Calculated properties

r2SCAN meta-GGA predicts that a (110)-oriented film of Fe4Ir (about 9 Å thick ({310} on the underlying cubic axes), with Mn for the outermost Fe) has a magnetic moment of 2.70 μB/atom.
DFT-LDA gives the (010) surface of orthorhombic MnNiGe (Pnma) (7.3 Å film) a magnetic moment of 1.29 μB/atom.
optB88-vdW+U gives Ga3GdPd2 (P6/mmm) a magnetic moment of 1.19 μB/atom.
DFT (PBEsol) gives a (001) slab of MgNiTb (Cmcm) (7.9 Å film) a magnetic moment of 2.02 μB/atom.
r²SCAN+rVV10 gives a sheet of MnRhCl6 (C2) (1 layer) a magnetic moment of 0.50 μB/atom.
HSE06 hybrid DFT predicts that a (110)-oriented film of CoIr2Zn (about 8 Å thick) has a magnetic moment of 0.68 μB/atom.
DFT (PBEsol) gives MnFeCo4Ni8 (Cm) a magnetic moment of 1.11 μB/atom.
DFT (PBEsol) gives a (100) slab of Fe5Ga (C2/m) (10.4 Å film) a magnetic moment of 1.93 μB/atom.
DFT (PBEsol) gives a (11-20) slab of CrF6Rb (R-3) (3.8 Å film) a magnetic moment of 0.12 μB/atom.
HSEsol predicts that a (0001) slab of Cl3Np (P6_3/m) (8.4 Å film) has a magnetic moment of 1.00 μB/atom.
DFT (PBEsol) predicts that a (100) slab of Al2B2CoMn2 (Cmmm) (5.7 Å film) has a magnetic moment of 0.53 μB/atom.
BEEF-vdW predicts that a (010) slab of SiU (Pnma) (7.0 Å film) has a magnetic moment of 0.82 μB/atom.
DFT (PBEsol) predicts that Co4Ge3Mn8Si (P-43m) has a magnetic moment of 0.75 μB/atom.
DFT (PBEsol) gives SmRuGe (P4/nmm) a magnetic moment of 2.00 μB/atom.
r2SCAN meta-GGA gives a (111) slab of Mn3Pt (Pm-3m) (8.3 Å film) a magnetic moment of 2.60 μB/atom.
HISS gives the (110) surface of Fe2CoPtNi2 (P4mm) (5.5 Å film) a magnetic moment of 1.76 μB/atom.
DFT (PBEsol) predicts that a (110) slab of AlCoMnPt (F-43m) (4.2 Å film) has a magnetic moment of 1.20 μB/atom.
r2SCAN meta-GGA gives a (110) slab of CoFe2Ni (Pmmm) (6.1 Å film) a magnetic moment of 2.04 μB/atom.
r2SCAN meta-GGA gives AgBr3Mn (C2/m) a magnetic moment of 1.00 μB/atom.
r2SCAN meta-GGA gives a (11-20) slab of Cl6MnTlV (P312) (6.3 Å film) a magnetic moment of 0.78 μB/atom.
DFT (PBEsol) predicts that Co6NiPd (P3m1) has a magnetic moment of 1.35 μB/atom.
HISS predicts that a (001) slab of Ir2Ni (Pnma) (3.9 Å film) has a magnetic moment of 0.67 μB/atom.
HSE06 hybrid DFT predicts that the (10-10) surface of Fe7Co2 (P-3m1) (10.3 Å film) has a magnetic moment of 2.64 μB/atom.
r²SCAN+rVV10 gives the (111) surface of Rb2MnI6 (Fm-3m) (12.8 Å film) a magnetic moment of 0.33 μB/atom.